Simulation summary

According to AM05, W₂Ni (I4/mcm) has a ΔE_f of 0.07 eV atom⁻¹.
At the revTPSS level, Ge3Sn (R3m) (remark: doubtful: it includes the strain energy of another functional's geometry) shows a ΔE_f of 0.04 eV atom⁻¹.
As measured, CaWO4 (I41/a) has a formation enthalpy of -1640.2 kJ/mol (tetragonal, 298 K). According to DFT (LDA), scheelite-type CaWO₄ (remark: doubtful: it includes the strain energy of another functional's geometry) has a ΔE_f of -2.96 eV atom⁻¹.
According to DFT-PBEsol, InGa₃N₃Sb (Pm) has a ΔE_f of 0.00 eV atom⁻¹.
At the MS-B86bl level, Y2Pd4SnSi3 (Amm2) shows a ΔE_f of -0.90 eV atom⁻¹.
According to PET-OMat-S+D3(BJ) (machine-learned potential), CuGa₃P₂Te₂ (P4̄m2) has a ΔE_f of -0.27 eV atom⁻¹.
At the LDA+SOC level, Zn₂Ag₂Al (I4/mmm) (remark: doubtful: it includes the strain energy of another functional's geometry) shows a ΔE_f of 0.00 eV atom⁻¹.
At the vdW-DF3-opt1 level, SnGe₂ (Imm2) shows a ΔE_f of 0.04 eV atom⁻¹.
At the DFT-r2SCAN level, BaSrPb₂O₆ (I4̄2m) shows a ΔE_f of -1.91 eV atom⁻¹.
Experiment gives Sr2SiO4 (phase not stated) a formation enthalpy of -2304.5 kJ/mol (298 K). According to LAK, Sr₂SiO₄ (I4/mmm) has a ΔE_f of -3.05 eV atom⁻¹.
At the DFT-PBEsol level, Hf₂ZrIr₆Pt₃ (C2/m) shows a ΔE_f of -0.86 eV atom⁻¹.
At the RPA@r2SCAN level, GaAl₂BP₄ (P3m1) shows a ΔE_f of -0.46 eV atom⁻¹.
At the rev-vdW-DF2 level, Sc₄InYN₆ (C2/m) (remark: doubtful: it includes the strain energy of another functional's geometry) shows a ΔE_f of -1.68 eV atom⁻¹.
According to DFT (LDA), ScPdAuSn (F4̄3m) (remark: doubtful: it includes the strain energy of another functional's geometry) has a ΔE_f of -0.76 eV atom⁻¹.
At the DFT-PBEsol level, Zr₂AlSb₃ (P4̄m2) shows a ΔE_f of -0.64 eV atom⁻¹.
According to SevenNet-l3i5 (machine-learned potential), MgAl₂GeO₆ (R3) has a ΔE_f of -2.55 eV atom⁻¹.
At the r2SCAN+D4 level, ordered Cs₀.₄Rb₀.₆H (C2/m) (remark: doubtful: it includes the strain energy of another functional's geometry) shows a ΔE_f of -0.28 eV atom⁻¹.
According to DFT-r2SCAN, GePbSi₃C₄Sn (P1) has a ΔE_f of 0.39 eV atom⁻¹.
At the DFT-r2SCAN level, Ti₄Zr₄BiSb₃ (Amm2) shows a ΔE_f of -0.46 eV atom⁻¹.
At the r2SCAN-L level, Rh₂ZnB₂ (I4/mmm) shows a ΔE_f of -0.29 eV atom⁻¹.
At the DFT-PBEsol level, Lu₄SnC₂Bi (P6̄m2) shows a ΔE_f of -0.66 eV atom⁻¹.
According to r2SCAN+SOC, In₂SeBr₂Cl₂ (Fmmm) has a ΔE_f of -0.61 eV atom⁻¹.
At the DFT (LDA) level, AlB3P2Bi2 (Cmm2) shows a ΔE_f of 0.37 eV atom⁻¹.
According to WC, YAgS₂ (P2/m) (remark: doubtful: it includes the strain energy of another functional's geometry) has a ΔE_f of -1.37 eV atom⁻¹.